Simulation summary

[EAM (force field)] AgPdAl2 [Fm-3m]: volume = 17 Å³ per atom